First-principles data

α-Ta₂C
functional: r2SCAN, from the optical spectrum
plasma frequency of the Drude term: 3.85 eV

Ti₈C₃N₂ [#12]
functional: phonons alone in r2SCAN, at 300 K
electron λ_mfp (300 K, r2SCAN, any SOC correction applied): 5.9 nm
phonon-limited electrical resistivity at 300 K (r2SCAN, including any spin-orbit correction): 36.47 μΩ·cm

TlDyCl₄ [#15]
functional: r2SCAN+rVV10
remark: 4f levels left out
theoretical Eg: 4.93 eV

Sr₄Cu₂O₇ (101) surface [#14]
functional: r2SCAN meta-GGA
γ_surf: 0.91 J m-2

Rh₄Zn₃Sb [#139]
functional: r2SCAN meta-GGA
electron-phonon resistivity at 300 K: 4.7 μΩ·cm

La₅RhIn₂ [#140]
functional: r2SCAN+rVV10
mean atomic volume: 30.6 A^3/atom

Cu2BeSnSe4 [I-4]
functional: r2SCAN+rVV10
mean atomic volume: 21.3 A^3/atom

CaO, gap: G0W0, wavelength: 589, thickness: 500
functional: G0W0@r2SCAN
theoretical Eg (G0W0, target gap for shifting the spectrum): 6.45 eV
experiment: band gap = 7.03 eV